Calculated properties

PET-OMat-S+D3(BJ) (machine-learned potential) predicts that Mg2CaS3 (space group P-3m1, #164) has a bulk elastic modulus of 75 GPa.